Simulation summary

[r2SCAN] lanthanum palladium arsenide LaPdAs2 (Cmcm, #63): N(E_F) = 0.40 per eV per atom
[r2SCAN] CaAgGa3 (Cmcm): formation energy from the elements = -0.38 eV per atom
[r2SCAN] Ti2Pd3 intermetallic (Cmcm, #63): imaginary part of the dielectric constant due to interband transitions at 3 eV = 18, imaginary part of the dielectric constant due to interband transitions at 5 eV = 9.6
[r2SCAN+U] lithium iron rhodium oxide Li2FeRh3O8 (R-3m, #166): imaginary part of the dielectric constant due to interband transitions at 3 eV = 2.5, imaginary part of the dielectric constant due to interband transitions at 5 eV = 4.3
[r2SCAN+rVV10] La6PdSe5 (C2/m): G = 32.6 GPa, elastic modulus (E) = 85.0 GPa, Poisson's ratio = 0.30, density = 6.56 g/cm³, modulus of hydrostatic compression = 72.3 GPa, universal anisotropy index (5G_V/G_R + K_V/K_R − 6) = 1.0
[r2SCAN] palladium gallium germanide Pd8GaGe2 (C2/m, #12): average interband dielectric loss factor ε″ over the 800–2500 nm band = 33
[r2SCAN] PtCu8Au2 (Immm): volume per atom = 13.6 Å3/atom
[r2SCAN] lanthanum nickel silicide La3Ni7Si4 (C2/m, #12): spectral width of the indefinite-permittivity range = 0.00 eV, average interband dielectric loss factor ε″ over the 800–2500 nm band = 39